Calculated properties

According to DFT-PBEsol, CoNb2O6 (P42/mnm, #136) (remark: doubtful: the gap is so narrow that the bands may be crossed or inverted) has a computed bandgap energy of 0.08 eV. According to DFT-r2SCAN, CeCu2Si2 (I4/mmm, #139) (at 8 GPa) (remark: without LO-TO splitting) has a top zone-centre optical mode of 472 cm-1.